According to SOGGA, Sc2SiS [Cmcm, No. 63] has a density of states within about 0.4 eV of the Fermi level of 0.512 states/eV per atom.
At the DFT-PBEsol level, Ni5Fe2Cr [I4/mmm, No. 139] (remark: doubtful) shows an elastic constant C13 of 168.6 GPa, an elastic constant C33 of 329.4 GPa, an elastic constant C44 of 155.2 GPa, a largest spin moment on one atom of 2.575 μB, a Poisson's ratio (Hill average) of 0.278 and a longitudinal speed of sound in a polycrystal of 6.382 km/s.
According to DFT-r2SCAN, Te substituting for Sb in SnCu2SrSb2 [P-3m1, No. 164] (1/8 substitution) has a lattice constant a of 4.457 Å, a lattice constant c of 8.719 Å, a mean distance from the doped site to its 3 nearest neighbours of 2.622 Å and a change in volume per atom of 0.729 %.
At the DFT-PBEsol level, mullite-type Al4Bi2O9 shows a formation energy of -2.49 eV per atom.
According to PBEsol+D3(BJ), Ag3ScAl2O6 [C2/m] has a transverse speed of sound in a polycrystal of 2.938 km/s and an elastic Debye temperature of 436.1 K.
According to DFT-PBEsol, Mn6IrCo [P-6m2] has a density of states within about 0.4 eV of the Fermi level of 1.095 states/eV per atom.
According to DFT-r2SCAN, Na substituting for Sn in cubic SnBaO3 [Pm-3m, No. 221] (1/8 substitution) has a net spin moment of the cell of 3 μB and a largest spin moment on one atom of 0.233 μB.
According to DFT-HSE06, Zn2CdSe2Te [P3m1, No. 156] has a volume of 27.0 Å³ per atom.
According to DFT-r2SCAN, Np4S3O [Pm-3m, No. 221] has a volume of 20.6 Å³ per atom.
According to DFT-r2SCAN, a neutral Sc vacancy in ScNi2Si [P63/mmc] (32-atom cell, from the pure elements) has a formation energy of 4.32 eV.
According to DFT-PBEsol, Cl substituting for O in a sheet of TeO3 (1 in 24) (remark: doubtful) has a net spin moment of the cell of 0.500 μB and a largest spin moment on one atom of 0.059 μB.
According to r2SCAN+rVV10, NiVLaP2(100) [I-4m2, No. 119] (t_film = 7.6 Å) has an electron affinity of 3.88 eV.
At the HISS+SOC level, ZnCs4As2(11-20) [R-3m, No. 166] (t_film = 9.2 Å) shows a computed band gap of 0.90 eV.
At the DFT-PBEsol level, Sc5TeSe5 [P-1] shows a density of states within about 0.4 eV of the Fermi level of 0.468 states/eV per atom.
According to DFT-r2SCAN, a neutral vacant Mg site in Mg2NaKP2 [P4mm, No. 99] (24 atoms per supercell, pure elements as reference) has a formation energy of 3.71 eV.
At the DFT-r2SCAN level, neutral Bi on the I site in a sheet of Bi2O2BrI (24 atoms per supercell, pure elements as reference) shows a formation energy of 3.24 eV.
At the PET-OMat-S (machine-learned potential) level, AlNaSe2 [I-42d, No. 122] shows an elastic constant C44 of 17.15 GPa, a Poisson's ratio (Hill average) of 0.341, a longitudinal speed of sound in a polycrystal of 3.668 km/s, a transverse speed of sound in a polycrystal of 1.804 km/s and an elastic Debye temperature of 200.6 K.
At the HSEsol level, a neutral vacant Pd site (next to 3 Tl and 6 Y) in TlPdY [P31m, No. 157] (27 atoms per supercell) shows a density of states within about 0.4 eV of the Fermi level of 0.503 states/eV per atom.
At the DFT-HSE06 level, Bi2ZnBa2 [C2/c, No. 15] shows a computed widest gap near the Fermi level of 0.585 eV and a computed gap between filled and empty levels of 0.585 eV.
At the DFT-HSE06 level, ZnSiO3 [Pnma, No. 62] shows a computed band gap of 5.90 eV.
According to DFT-r2SCAN, a neutral B interstitial defect in Zr3N [R-3c, No. 167] (32 atoms per supercell) has a largest shift of a host atom of 0.065 Å.
According to SOGGA, a (10-10)-cut slab of In3PdIr2Mg3 (slab thickness of about 13 Å, indexed in the ordered cell, In atoms nearest the surface replaced with Al) has a work function of 4.01 eV.
According to DFT-PBEsol, a neutral P-on-Hg antisite in Sr2HgPBi [P21/m] (30-atom cell, from the pure elements) (remark: doubtful: it relaxed to a cell whose proportions differ from the given one's by over 8%) has a formation energy of 0.65 eV.
According to DFT-HSE06, ScYO3(001) [Pnma, No. 62] (t_film = 8.1 Å) has a computed smallest direct gap of 5.096 eV.